Task: estimate the HSE06 result for the Co_i defect in diamond cubic Si (ground-state configuration in each charge state).
Answer: relaxation volume (charge +1, Fermi level at the valence band top) 4.5 Å³, relaxation volume (charge +1, Fermi level at the conduction band bottom) 1.6 Å³, slope of the formation energy with tensile biaxial strain in the (001) plane (charge +1, Fermi level at the valence band top) -34 meV/% and slope of the formation energy with tensile strain under uniaxial stress along [110] (charge +1, Fermi level at the valence band top) -16 meV/%